Computed values

The H–vacancy complex (Hᵢ–V_As) in cubic AlAs (charge -1, Cs symmetry) was studied in HSE06 at r2SCAN's lattice, where its length of the shortest H–Al bond at the defect center in a supercell of 64 lattice sites with single-k-point sampling equals 1.633 Å.